DFT results

compound & symmetry & case & method & remark & result \\
\hline
CoRuZrGe & P-43m, no. 215 & - & PBEsol+DMFT & - & largest lasting moment of a d shell in the paramagnet 0.599 μB; largest instantaneous moment of a d shell 1.476 μB; mass enhancement of the quasiparticles 1.840 \\
ZnGa2SnN4 & Pm & - & HISS & - & calculated band gap 2.5 eV \\
Ga5P4As & R-3m, no. 166 & - & r²SCAN+SOC & doubtful: it includes the strain energy of another functional's geometry & formation energy 0.0 eV per atom \\
InGe2Te3 & Immm & -1.5% biaxial strain in the (001) plane & r2SCAN meta-GGA & - & lattice constant a 4.223 Å; lattice constant b 5.917 Å; lattice constant c 13.19 Å; density 6.478 g/cm³; mean distance to the nearest neighbour 2.949 Å; shortest distance from Ge to its first shell of neighbours 2.944 Å \\